Compound & Case & Method & Remark & Result \\
\hline
tetragonal (P42/nmc) HfO2 with Al on 6.25% of the cation sites, Y on 6.25% of the cation sites and compensating vacancies on 3.12% of the O sites & stress-free, one quasi-random Hf28Al2Y2O62 cell & r2SCAN+rVV10 & this method missed its lab check; the tetragonal cell is distorted, and is tetragonal only on average & mean static permittivity (at fixed strain) 26.1; lowest principal static permittivity (at fixed strain) 22.4; middle principal static permittivity (at fixed strain) 24.2; highest principal static permittivity (at fixed strain) 31.7 \\
polar orthorhombic (Pca21) ZrO$_2$ with La on 6.25% of the cation sites and compensating vacancies on 1.56% of the O sites & (111) film, ε$_{xx}$ = ε$_{yy}$ = -2%, single SQS cell (Zr$_{30}$La$_2$O$_{63}$) & r2SCAN+rVV10 & not checked against measurements & mean static permittivity (at fixed strain) 26.2; static permittivity normal to the film (at fixed strain) 28.5; mean optical permittivity 5.00; static permittivity along the long axis a (at fixed strain) 22.4; static permittivity along b (at fixed strain) 25.9; static permittivity along the polar axis c (at fixed strain) 30.4 \\
tetragonal (P42/nmc) Hf0.5Zr0.5O2 with Y on 6.25% of the cation sites, compensating vacancies on 1.56% of the O sites and uncompensated vacancies on 3.12% of the O sites & stress-free, one quasi-random Hf15Zr15Y2O61 cell & DFT (r2SCAN) & the same calculation in r2SCAN+rVV10 missed its lab check & mean static permittivity (at fixed strain) 46.5; lowest principal static permittivity (at fixed strain) 21.4; middle principal static permittivity (at fixed strain) 51.6; highest principal static permittivity (at fixed strain) 66.6 \\
Ti-site-substituted SrTiO$_3$ in the perovskite structure (7 Hf per 8 f.u.) & single stress-free SQS, space group P$\bar{1}$, pseudocubic axes a ≤ b ≤ c, single-domain response at 0 K and constant strain & DFT (PBEsol) & the same calculation in r2SCAN+rVV10 missed its lab check; omits the quantum motion that keeps real SrTiO3 non-polar & mean static permittivity 50.1; static permittivity along a 50.7; static permittivity along b 52.2; static permittivity along c 47.4 \\
rutile TiO2 with 2 Si for Ti in 8 formula units & one quasi-random cell, stress-free, space group Cm, the ideal rutile cell's axes a ≤ b, single domain at 0 K and fixed strain & r2SCAN+rVV10 with PBEsol's Born charges and ε∞ & this method missed its lab check; the cell is polar, so this may be a frozen ferroelectric's response; undoped rutile TiO2 comes out much too soft & mean static permittivity 73.6; static permittivity along a 85.5; static permittivity along b 85.5; static permittivity along c 49.7 \\
rocksalt MgO with 1 Mg replaced by Be in a supercell of 16 formula units & (111) film at +2% biaxial strain, space group Cm, pseudocubic axes a ≤ b ≤ c, single domain at 0 K and fixed strain & r2SCAN+rVV10 with PBEsol's Born charges and ε∞ & this method missed its lab check; r2SCAN+rVV10 misses the rise in permittivity seen in real (Be,Mg)O films & mean static permittivity 10.5; static permittivity normal to the film 10.3; static permittivity along a 10.3; static permittivity along b 10.5; static permittivity along c 10.5 \\
a (111) superlattice of perovskite SrTiO3 and CaZrO3 & 2 and 2 cation planes in turn, stress-free, space group R3, pseudocubic axes a ≤ b ≤ c, single domain at 0 K and fixed strain & DFT (LDA) & the same calculation in r2SCAN+rVV10 missed its lab check; the cell is polar, so this may be a frozen ferroelectric's response; omits the quantum motion that keeps real SrTiO3 non-polar & mean static permittivity 35.0; static permittivity normal to the layers 34.3; static permittivity along a 34.8; static permittivity along b 35.0; static permittivity along c 35.1 \\
HfO$_2$ with the monoclinic P21/c structure, Sr acceptors on 3.12% of the cation sublattice, O-site vacancies (1.56%) providing charge compensation & fully relaxed Hf$_{31}$SrO$_{63}$ supercell, one special quasi-random structure & DFT (LDA) & - & mean static permittivity (at fixed strain) 17.5; lowest principal static permittivity (at fixed strain) 14.4; middle principal static permittivity (at fixed strain) 18.3; highest principal static permittivity (at fixed strain) 19.7 \\
Hf$_{0.25}$Zr$_{0.75}$O$_2$, polar orthorhombic Pca21 structure, O sublattice 1.56% vacant with no charge compensation & fully relaxed Zr$_{24}$Hf$_8$O$_{63}$ supercell, one special quasi-random structure & DFT (PBEsol) & not checked against measurements & mean static permittivity (at fixed strain) 25.3; mean optical permittivity 5.68; static permittivity along the long axis a (at fixed strain) 22.2; static permittivity along b (at fixed strain) 27.6; static permittivity along the polar axis c (at fixed strain) 26.0 \\
La,F-codoped monoclinic HfO$_2$ (P21/c) with La on 6.25% of cation sites and F on 3.12% of anion sites & fully relaxed Hf$_{30}$La$_2$O$_{62}$F$_2$ supercell, one special quasi-random structure & hybrid DFT (HSE06) & - & mean static permittivity (at fixed strain) 18.0; lowest principal static permittivity (at fixed strain) 15.3; middle principal static permittivity (at fixed strain) 18.4; highest principal static permittivity (at fixed strain) 20.2 \\
tetragonal P42/nmc phase of HfO$_2$ with 3.12% of the O sublattice left vacant without charge compensation & in-plane lattice fixed to that of the (001)-oriented polar phase under 0% biaxial strain, own lowest-energy orientation, Hf$_{32}$O$_{62}$ supercell & r2SCAN+rVV10 & this method missed its lab check; functionals disagree widely & mean static permittivity (at fixed strain) 82.4; static permittivity normal to the film (at fixed strain, with its fourfold axis in the film's plane) 117.6; lowest principal static permittivity (at fixed strain) 17.2; middle principal static permittivity (at fixed strain) 102.0; highest principal static permittivity (at fixed strain) 128.0 \\
HfO$_2$:Ce (Pca2₁, Ce on 12.5% of cation sites) & fully relaxed Hf$_{28}$Ce$_4$O$_{64}$ supercell, one special quasi-random structure & r2SCAN+rVV10 & - & mean static permittivity (at fixed strain) 23.5; static permittivity along the long axis a (at fixed strain) 20.7; static permittivity along b (at fixed strain) 24.9; static permittivity along the polar axis c (at fixed strain) 24.9 \\
Y/Mo co-substituted anatase TiO$_2$ with 2 Y and 1 Mo on the Ti sublattice per 8 f.u. & minimum-energy configuration among those examined, no residual stress, sp. gr. P1, anatase parent-cell axes (a ≤ b), monodomain at constant strain and 0 K & DFT (LDA) & the same calculation in r2SCAN+rVV10 missed its lab check; the anatase cell is partly reconstructed; the cell is polar, so this may be a frozen ferroelectric's response & mean static permittivity 45.4; static permittivity along a 27.3; static permittivity along b 92.5; static permittivity along c 16.5 \\
monoclinic (P21/c) HfO2 with W on 12.5% of the cation sites and compensating vacancies on 6.25% of the cation sites & stress-free, one quasi-random Hf26W4O64 cell & hybrid DFT (HSE06) & - & mean static permittivity (at fixed strain) 17.7; lowest principal static permittivity (at fixed strain) 15.2; middle principal static permittivity (at fixed strain) 18.6; highest principal static permittivity (at fixed strain) 19.3 \\
polar orthorhombic (Pca21) ZrO2 with Ce on 6.25% of the cation sites, with the dopants filling adjacent cation planes in turn, normal to the polar phase's b axis & stress-free, Zr30Ce2O64 cell & DFT (r2SCAN) & - & mean static permittivity (at fixed strain) 27.3; static permittivity along the long axis a (at fixed strain) 22.9; static permittivity along b (at fixed strain) 29.1; static permittivity along the polar axis c (at fixed strain) 29.9 \\
ZrO$_2$ with the monoclinic P21/c structure, Ga acceptors on 6.25% of the cation sublattice, O-site vacancies (1.56%) providing charge compensation & in-plane lattice fixed to the polar phase's (001) plane at -1% biaxial strain, most stable orientation of this phase, one Zr$_{30}$Ga$_2$O$_{63}$ special quasirandom structure & r2SCAN+rVV10 & not checked against measurements & mean static permittivity (at fixed strain) 19.5; static permittivity normal to the film (at fixed strain, with its long axis along the film's normal and its twofold axis in the film's plane) 16.8; mean optical permittivity 4.85; lowest principal static permittivity (at fixed strain) 16.3; middle principal static permittivity (at fixed strain) 20.7; highest principal static permittivity (at fixed strain) 21.4 \\
polar orthorhombic (Pca21) Hf$_{0.5}$Zr$_{0.5}$O$_2$ with Y on 6.25% of the cation sites and compensating vacancies on 1.56% of the O sites & (111) film, ε$_{xx}$ = ε$_{yy}$ = 0%, single SQS cell (Hf$_{15}$Zr$_{15}$Y$_2$O$_{63}$) & DFT (LDA) & not checked against measurements & mean static permittivity (at fixed strain) 22.9; static permittivity normal to the film (at fixed strain) 22.6; mean optical permittivity 5.24; static permittivity along the long axis a (at fixed strain) 19.9; static permittivity along b (at fixed strain) 24.5; static permittivity along the polar axis c (at fixed strain) 24.3 \\
polar o-HfO$_2$ co-doped on the cation sublattice with Al (6.25%) and Nb (6.25%) & (001) film, ε$_{xx}$ = ε$_{yy}$ = -2%, single SQS cell (Hf$_{28}$Al$_2$Nb$_2$O$_{64}$) & DFT (LDA) & not checked against measurements & mean static permittivity (at fixed strain) 20.7; static permittivity normal to the film (at fixed strain) 21.3; mean optical permittivity 5.23; static permittivity along the long axis a (at fixed strain) 18.5; static permittivity along b (at fixed strain) 22.3; static permittivity along the polar axis c (at fixed strain) 21.3 \\
polar orthorhombic (Pca21) HfO2 with In on 6.25% of the cation sites and compensating vacancies on 1.56% of the O sites & stress-free, one quasi-random Hf30In2O63 cell & DFT (r2SCAN) & - & mean static permittivity (at fixed strain) 21.3; static permittivity along the long axis a (at fixed strain) 18.8; static permittivity along b (at fixed strain) 22.8; static permittivity along the polar axis c (at fixed strain) 22.2 \\
polar orthorhombic (Pca21) ZrO2 with Al on 12.5% of the cation sites, Ge on 6.25% of the cation sites and compensating vacancies on 3.12% of the O sites & stress-free, one quasi-random Zr26Al4Ge2O62 cell & r2SCAN+rVV10 & the polar phase is strongly distorted & mean static permittivity (at fixed strain) 25.7; static permittivity along the long axis a (at fixed strain) 19.2; static permittivity along b (at fixed strain) 27.7; static permittivity along the polar axis c (at fixed strain) 30.1 \\
ZrO$_2$ with the monoclinic P21/c structure, Gd acceptors on 12.5% of the cation sublattice, O-site vacancies (3.12%) providing charge compensation & in-plane lattice fixed to the polar phase's (111) plane at +2% biaxial strain, most stable orientation of this phase, one Zr$_{28}$Gd$_4$O$_{62}$ special quasirandom structure & DFT (PBEsol) & not checked against measurements & mean static permittivity (at fixed strain) 21.6; static permittivity normal to the film (at fixed strain, with its long axis at about 55° to the film's normal, its twofold axis at about 55° to the film's normal and the normal within its obtuse angle) 21.8; mean optical permittivity 5.28; lowest principal static permittivity (at fixed strain) 18.6; middle principal static permittivity (at fixed strain) 22.4; highest principal static permittivity (at fixed strain) 23.9 \\
monoclinic HfO$_2$, space group P21/c, with Ce substituted on 6.25% of the cation sublattice & in-plane lattice fixed to the polar phase's (001) plane at +3% biaxial strain, most stable orientation of this phase, one Hf$_{30}$Ce$_2$O$_{64}$ special quasirandom structure & r2SCAN+rVV10 & not checked against measurements & mean static permittivity (at fixed strain) 18.7; static permittivity normal to the film (at fixed strain, with its long axis in the film's plane and its twofold axis in the film's plane) 20.6; mean optical permittivity 4.69; lowest principal static permittivity (at fixed strain) 15.9; middle principal static permittivity (at fixed strain) 19.4; highest principal static permittivity (at fixed strain) 20.7 \\
ZrO$_2$ with the monoclinic P21/c structure, Cr acceptors on 18.8% of the cation sublattice, O-site vacancies (4.69%) providing charge compensation & fully relaxed Zr$_{26}$Cr$_6$O$_{61}$ supercell, one special quasi-random structure & r2SCAN+rVV10 & - & mean static permittivity (at fixed strain) 18.8; lowest principal static permittivity (at fixed strain) 16.1; middle principal static permittivity (at fixed strain) 19.6; highest principal static permittivity (at fixed strain) 20.6 \\
ZrO$_2$ with the monoclinic P21/c structure, La acceptors on 6.25% of the cation sublattice, O-site vacancies (1.56%) providing charge compensation & fully relaxed Zr$_{30}$La$_2$O$_{63}$ supercell, one special quasi-random structure & DFT (LDA) & - & mean static permittivity (at fixed strain) 20.2; lowest principal static permittivity (at fixed strain) 16.7; middle principal static permittivity (at fixed strain) 21.1; highest principal static permittivity (at fixed strain) 22.7 \\